Simulation summary

Task: estimate the PBE0-D3(BJ)//ωB97X-D3(BJ) result for the addition WOF$_{4}$(g) + N$_{2}$H$_{4}$(g) → W(NH$_{2}$NH)(OH)F$_{4}$(g) (remark: not checked against measurements).
Answer: reaction enthalpy at 298 K -36.3 kJ/mol

Q: What does PBEsol at r2SCAN's lattice give for a vacancy of Sc next to interstitial H in cubic Sc2O3 (Ia-3) (charge -2, C1 symmetry, local vibrational mode: the 2nd highest of 3, a bend or wag of H across its bond to O)?
A: The harmonic wavenumber is 947 cm-1.

Q: What does HSE06 on r2SCAN geometries give for the recoil ejection of SiHCl2 from the surface of H-passivated Si(111) (initially one H per top-layer Si) with HCl added at a coverage of 5.2 nm⁻² (kick along the outward normal to the group SiHCl2 as a whole, which has 1 Si-Si bond to the surface and whose Si lies 2.82 Å below the highest atom, 1.15 nm² cell at 0 K) (remark: the same calculation in r2SCAN missed its lab check on differences between elements' cohesive energies)?
A: The frozen-atom removal energy (to take neutral SiHCl2 far away with every atom frozen) is 2.88 eV.

Task: estimate the PBEsol ΔSCF on r2SCAN+rVV10 geometries result for a surface Ta atom (bonded to 10 Ta, and to Cl of the adsorbate; 0.1 Å above the adsorbate-free surface's top heavy atom; one of 8 alike) beside reacted WCl5 (split into ClW (on Ta) and 4 × Cl (on Ta)) on adsorbate-free Ta(110) (coverage 0.81 per nm²) (remark: its lab check passed, but had no case like this; other products may be lower).
Answer: core-level Ta 4f7/2 binding energy (from the Fermi level, calibrated to one measured line) 22.03 eV and core-level Ta 4f7/2 binding-energy shift (relative to the substrate's own line) 0.46 eV